First-principles data

| formula | symmetry | case | theory | volume per atom [Å^3/atom] |
|---|---|---|---|---|
| PdTeSe | C2/m | +1.5% uniaxial strain along [010] | PET-OMat-S (machine-learned potential) | 23.0 |
| CoNiGeSi | Pmc21 | +1.5% uniaxial strain along [010] | PET-OMat-S (machine-learned potential) | 12.7 |